Calculated properties

Compound; Symmetry; Case; Method; Remark; Result
dissociation of MoOCl* into MoCl* and O* on Si-terminated hexagonal MoSi2(10-11); -; -; optB88-vdW//rev-vdW-DF2; this method puts whole depositions too far uphill; reaction energy (each species adsorbed separately) 0.04 eV
bixbyite In2O3; Ia-3; aluminum interstitial (Al_i); r2SCAN with HSE06 band edges; "a further charge may be stable; a lower state may be missing"; "highest stable charge 3 e; lowest stable charge 0.00 e"
ligand-exchange reaction Ir(acac)(CO)2 + BH3 → IrH(CO)2 + BH2OC(CH3)(CHC(CH3)(O)) in the gas phase; -; acac: acetylacetonate; transition-state theory with Eckart tunneling on PW6B95-D3(BJ)//ωB97X-D3(BJ); "not checked against measurements; overstated, as the saddle lies below the reactants"; "log10 of the rate constant in cm³ molecule⁻¹ s⁻¹ (100 °C, high-pressure limit) -10.9; log10 of the rate constant in cm³ molecule⁻¹ s⁻¹ (200 °C, high-pressure limit) -11.4; log10 of the rate constant in cm³ molecule⁻¹ s⁻¹ (300 °C, high-pressure limit) -11.7; log10 of the rate constant in cm³ molecule⁻¹ s⁻¹ (400 °C, high-pressure limit) -11.9"
isolated slab with 5 metal-atom layers built from bulk P42/nmc Hf0.5Zr0.5O2 in the (110) orientation; -; indexed on a 3.6 × 3.6 × 5.2 Å cell, Hf and Zr in alternate planes, bare; r2SCAN+rVV10; "not checked against measurements; the film left that phase as it relaxed, and what it became depends on the search"; "excess energy per surface area (mean of both faces, relative to the crystal) 1.617 J/m²; energy relative to the bulk monoclinic (P21/c) phase 624.1 meV per cation; magnitude of the difference between its faces' vacuum levels 0.08 eV"
a-In–Ga–Zn–O with cation ratio In:Ga:Zn = 3:1:1; -; "Zn atom (neighbours O at 1.92, 1.96, 2.08, 2.08 and 2.19 Å; nearest metal Zn at 2.61 Å; 3.9 Å from the defect) at interstitial H (charge 0; as H on metal; nearest metals In at 1.9 Å, Ga at 2.0 Å, Zn at 2.4 Å, In at 3.5 Å and Zn at 3.6 Å)"; r2SCAN meta-GGA; "a learned potential made the glass; the structure isn't a minimum in HSE06; the isotropic part lacks core polarization; this form is never the stable one in HSE06"; "isotropic ⁶⁷Zn hyperfine coupling -21.9 MHz; principal ⁶⁷Zn hyperfine value (smallest in size) -16.6 MHz; principal ⁶⁷Zn hyperfine value (middle in size) -21.7 MHz; principal ⁶⁷Zn hyperfine value (largest in size) -27.3 MHz"
amorphous indium-zinc oxide (1:2 In:Zn); -; "O atom (bonded to 2 In and 2 Zn; 2.70 Å from the defect) at an O vacancy holding one H (charge +1; as H on metal; the missing O was bonded to 4 In; nearest metals In at 1.9 Å, In at 2.2 Å, In at 2.5 Å, Zn at 2.9 Å and In at 2.9 Å)"; r2SCAN meta-GGA; "such values missed their lab check; a learned potential made the glass"; "quadrupole coupling C_Q of ¹⁷O -1.04 MHz; field-gradient asymmetry η 0.78"
gaseous WHCl2; -; name: dichlorohydridotungsten; PBE0-D3(BJ)//ωB97X-D3(BJ); not checked against measurements; "vertical ionization energy 8.42 eV; adiabatic ionization energy 8.13 eV; vertical electron affinity 1.44 eV; adiabatic electron affinity 1.77 eV; anion vertical detachment energy 2.25 eV"
gas-phase reaction NH2Cl → NH2 + Cl; -; -; a collision-limit estimate on ωB97M(2)//PBE0-D3(BJ); not checked against measurements; "log10 of an upper bound on the high-pressure rate constant in s⁻¹ (200 °C) -11.8; log10 of an upper bound on the high-pressure rate constant in s⁻¹ (300 °C) -6.9; log10 of an upper bound on the high-pressure rate constant in s⁻¹ (400 °C) -3.4"
gaseous WOCl4⁺; -; doublet, cation of: tetrachlorooxotungsten; ωB97X-D3(BJ); -; "lowest Hirshfeld spin population on one Cl atom 0.00; highest Hirshfeld spin population on one Cl atom 0.50"
a-In–Ga–Zn–O with cation ratio In:Ga:Zn = 2:1:3; -; "Zn atom (neighbours O at 1.87, 1.89 and 1.90 Å; nearest metal Zn at 3.00 Å; 2.59 Å from the defect) at an O vacancy (charge +2; the missing O was bonded to 2 In, 1 Ga and 1 Zn; nearest metals In at 2.4 Å, In at 2.5 Å, Zn at 2.6 Å, Ga at 2.8 Å and Zn at 2.9 Å)"; r2SCAN ΔSCF; "not checked against measurements; a learned potential made the glass; without the cell's charged background, about 0.2 eV higher per unit of positive charge"; core-level Zn 2p binding-energy shift (relative to its element's mean in the defect-free film) 1.15 eV
ScAl3; Pm-3m; freestanding 2.16-nm-diameter nanowire oriented along the [100] direction, 88 atoms per repeat, as Al66Sc22; r2SCAN meta-GGA; not checked against measurements; "excess energy over the bulk crystal (0 K) 0.318 eV/atom; excess energy per nominal surface area (0 K) 1.61 J/m²"
clean Si0.25Ge0.75(001)-2×1; -; "band of the Si-Si stretch of SiH bonded to two Cl and Si (mixed with the motion of the slab's own bonds; symmetric Si-Cl stretch of Cl bonded to Si; one mode per cell) at the reacting site after the step SiH2Cl2(g) → SiHCl2* + H* (at the two atoms of one dimer (bare Si and bare Si)), 2.5 nm² cell"; r2SCAN+rVV10; the product may have lower forms; "mean length of the stretching bonds 2.317 Å; Cartesian force constant between the bond's two atoms (along the bond) 10.0 eV/Å²; share of the named motion in the band 30 %"
vacant O site in low-density amorphous InGaZnO4 (mass density 4.75 g/cm³); -; 168-atom sample no. 5; r2SCAN meta-GGA; "a learned potential made the glass; not checked against measurements; the RPA puts such levels lower in energy"; transition level below conduction band (+2/0, between each charge's most stable site) 0.07 eV
amorphous TiO2 with 4.1 OH per nm²; -; reaction aniline → aniline* (which only swaps a proton with the surface), 1.46 nm² cell, gas at 10 Pa; transition-state theory on rev-vdW-DF2//r2SCAN+rVV10; "this method missed its lab check on sticking probabilities; one patch of a glass that a learned potential made; other bonds change too; the product can fall back, so it assumes a further step that takes 1 s; the saddle may be that of another motion; the step only swaps a proton, and leaves the molecule whole; with estimated vibrations"; "log10 of the net rate per site in s⁻¹, ignoring competing reactions (150 °C) -2.2; log10 of the net rate per site in s⁻¹, ignoring competing reactions (250 °C) -4.1; log10 of the net rate per site in s⁻¹, ignoring competing reactions (350 °C) -5.7; log10 of the net rate per site in s⁻¹, ignoring competing reactions (450 °C) -6.8"
single-silanol-terminated (101) surface of α-cristobalite SiO2 with a hydroxyl density of 4.9 nm⁻²; -; "etch step (*CH2)(*O)2SiF + H2O(g) → (*CH2)(*O)SiF(OH) + *OH (H2O breaking the Si-O back bond; CH2 in place of one of the site's O neighbours), 1.63 nm² cell"; r2SCAN+rVV10; "this method missed its lab check on barriers; a higher saddle may lie on the way"; "activation barrier (from the adsorbed state) 1.71 eV; transition-state energy (relative to the separated reactants) 1.04 eV; reverse barrier 1.14 eV"
diamond (C); -; substitutional oxygen atom (OC), charge -2, no free-carrier scattering; r2SCAN + T-matrix and Boltzmann transport; this method missed its lab check on dopants that give free carriers; "lattice thermal conductivity at 300 K (1e17 defects/cm³) 2330 W/(m K); lattice thermal conductivity at 300 K (1e18 defects/cm³) 2200 W/(m K); lattice thermal conductivity at 300 K (1e19 defects/cm³) 1550 W/(m K); lattice thermal conductivity at 300 K (1e20 defects/cm³) 663 W/(m K); lattice thermal conductivity at 300 K (1e21 defects/cm³) 247 W/(m K)"
NiAl (CsCl prototype), Σ3 (111)[1-10] symmetric tilt grain boundary, P on Al site; -; one solute atom per 0.57 nm²; r2SCAN meta-GGA; not checked against measurements; segregation energy from a substitutional site in bulk NiAl (negative if bound) (most stable site) -0.61 eV
NO(ads) on IrAl(110), mixed Al–Ir termination; -; 1.02 nm² cell; rev-vdW-DF2; "not checked against measurements; lies above a mixture of thinner and denser layers in rev-vdW-DF2"; mean adsorption energy per adsorbate (negative if bound) (8.8 per nm²) -1.60 eV
gaseous BH2Ph; -; -; PBE0-D3(BJ); -; "dipole moment 1.73 D; HOMO energy -7.58 eV; computed HOMO-LUMO gap 5.56 eV; zero-point energy 293.7 kJ/mol; standard entropy at 298 K 313 J/(mol K); harmonic wavenumber of the strongest infrared band 2571 cm-1"
Al(C2H5)Cl on Al-terminated γ-TiAl(110); -; -; rev-vdW-DF2; -; Al-Cl bond length within the adsorbate 2.44 Å
monoclinic (P21/c) ZrO2 with Gd on 12.5% of the cation sites, Ti on 6.25% of the cation sites and compensating vacancies on 3.12% of the O sites; -; stress-free, one quasi-random Zr26Gd4Ti2O62 cell; DFT (PBEsol); not checked against measurements; mean optical permittivity 5.22
amorphous In-Zn oxide (In:Zn = 1:5); -; "Zn atom (bonded to 4 O; 3.50 Å from the defect) at an O vacancy (charge 0; the missing O was bonded to 4 Zn; nearest metals Zn at 1.7 Å, Zn at 1.9 Å, Zn at 2.1 Å, Zn at 2.8 Å and Zn at 2.9 Å)"; r2SCAN meta-GGA; "not checked against measurements; a learned potential made the glass; it may ionize in a larger cell; with the core hole its sign may differ"; "initial-state Zn 1s binding-energy shift (relative to its element's mean in the defect-free film) 0.01 eV; initial-state Zn 1s binding-energy shift (relative to the same atom without the defect) 0.00 eV"
Si(111), with one H on each top Si atom; -; "N atom (in N2, which has no bond to the surface; bonded to N; one of 2 alike) of reacted N2O (split into N2 (with no bond to the surface) and O (on Si)), coverage 0.87 per nm²"; HSE06 ΔSCF on r2SCAN+rVV10 geometries; "not checked against measurements; other products may be lower; less sure, as electrons probably drifted into a level that the hole pulls down; a charge-transfer final state, so the main line may lie higher"; core-level N 1s binding-energy shift (relative to N bonded to N in gaseous N2O) -2.05 eV
tantalum at the Σ9 (221)[1-10] symmetric tilt grain boundary in fcc copper; -; one solute atom per 0.77 nm²; RPBE; only its sign in r2SCAN was checked against measurements; Rice-Wang change in the work of separation per solute atom (negative if embrittling) (solute at its most stable site on either fracture surface) -0.10 eV
formation of MoOF2 and CO2 from MoO2F2 and CO by gas-phase O-atom transfer; -; -; r2SCAN-D4//ωB97X-D3(BJ); the same calculation in ωB97M-V missed its lab check on transition metals' reaction enthalpies; reaction enthalpy at 298 K 82.0 kJ/mol
second transition state for hydrolysis of the Ga–P bond in the GaP cluster model Ga(OH)2(H2O)-PH2 in water; -; "no further explicit waters, etchant at 1 mol/L, hydrolysis; at this point: Ga-P breaks"; ωB97M-V/SMD//B3LYP-D4; -; "Ga-P Wiberg bond order (bond to the leaving group) 0.23; intrinsic atomic orbital charge on the central Ga 1.29 e; intrinsic atomic orbital charge on the leaving P 0.13 e"
gaseous BMe2Et; -; name: ethyldimethylborane; binary-encounter-Bethe (BEB) theory on Hartree-Fock orbitals with an ωB97M-V threshold; not checked against measurements; "peak total electron-impact ionization cross section 13.4 Å²; electron energy at the peak of the ionization cross section 74 eV"
bond scission in Ni(CO)4* to give Ni(CO)3* and CO* on the NiSi(111) slab terminated by Ni and Si and precovered with silicon at 5.2 atoms/nm²; -; 1.16 nm² cell; optB88-vdW//rev-vdW-DF2; "the same calculation in rev-vdW-DF2 missed its lab check on clean surfaces' barriers; the surface itself rearranges; an adsorbed state may be short-lived; the barrier may be far too high, as the top wasn't joined to the reactant; no saddle, as the path falls straight to the products"; energy of the proposed path's top above the adsorbed reactant 0.18 eV
monoclinic HfO2; -; nitrogen dopant on an oxygen site (NO), threefold O site, charge -1, no free-carrier scattering, 1e20 defects/cm³; PBEsol (partly with r2SCAN force constants) + T-matrix and Boltzmann transport; "the same calculation in r2SCAN missed its lab check on dopants that give free carriers; the host's anharmonic force constants fit less well than usual"; "mean phonon-defect scattering rate from the mass change alone (1.5 THz) 0.00016 ns⁻¹; mean phonon-defect scattering rate from the mass change alone (2 THz) 0.00048 ns⁻¹; mean phonon-defect scattering rate from the mass change alone (3 THz) 0.0029 ns⁻¹; mean phonon-defect scattering rate from the mass change alone (4 THz) 0.019 ns⁻¹; mean phonon-defect scattering rate from the mass change alone (6 THz) 0.31 ns⁻¹; mean phonon-defect scattering rate from the mass change alone (8 THz) 5.7 ns⁻¹"
gas-phase reaction Si(NHtBu)(NMe2)3 → Si(NH2)(NMe2)3 + Me2C=CH2; -; -; transition-state theory on ωB97M-V//PBE0-D3(BJ); not checked against measurements; "log10 of the high-pressure rate constant in s⁻¹ (200 °C) -19.3; log10 of the high-pressure rate constant in s⁻¹ (300 °C) -13.6; log10 of the high-pressure rate constant in s⁻¹ (400 °C) -9.6"
the gas-phase ion-pair formation e⁻ + CoF(CO) → CoF⁻ + CO⁺ + e⁻; -; -; B2GP-PLYP-D3(BJ)//ωB97X-D3(BJ); not checked against measurements; thermochemical threshold energy at 0 K 14.98 eV
gaseous IrF2Cl2; -; name: dichlorodifluoroiridium; ωB97M-V//ωB97X-D3(BJ); -; change in the anion's energy on relaxing from the neutral's geometry -0.20 eV